First-principles data

Nb3Mo3CoAl in R3, Fe substituting for Co, 1 in 4; DFT-r2SCAN; unit-cell parameter a: 7.103 Å; c-axis length: 8.695 Å; average distance from the dopant site to its 12 nearest neighbors: 2.811 Å; volumetric strain based on volume per atom: 0.199 %